First-principles data

β-Si3N4 (0001) surface without adsorbates, surface Si atom (bonded to 3 N, and to O of the adsorbate; 0.3 Å below the adsorbate-free surface's top heavy atom; Si-N 1.70 to 1.76 Å, Si-adsorbate O 1.77 Å) beside intact adsorbed CO2, θ = 0.67 nm⁻² by r2SCAN on r2SCAN+rVV10 geometries (remark: the surface is metastable, as it has a lower form) → Bader effective charge of silicon in the ground state 3.06 e, Bader charge of Si with the core hole (hole charge included) 2.95 e
Ge(100)-(2×1), with one OH and one H on each dimer, and every OH on the same side of the row, Si atom (in C4H13N2Si; bonded to H and 2 N, and to O of the surface) of the adsorbed product of the step O-H* + SiH(NMe2)3 → O-SiH(NMe2)2* + HNMe2, coverage 0.78 per nm² by r2SCAN on r2SCAN+rVV10 geometries (remark: the product may have lower forms) → Bader effective charge of silicon in the ground state 3.01 e, Bader charge of Si with the core hole (hole charge included) 2.86 e, Bader electrons gained by the adsorbate upon core-hole creation (overestimates the charge transfer) 0.27